Pd6Cu2Sb (C2/m) was studied in r2SCAN meta-GGA, where its Pd 4d contribution to N(E_F) in states per eV per Pd atom equals 0.40, its Cu 3d contribution to N(E_F) in states per eV per Cu atom equals 0.14, its Sb 5s contribution to N(E_F) in states per eV per Sb atom equals 0.11 and its Sb 5p contribution to N(E_F) in states per eV per Sb atom equals 0.41.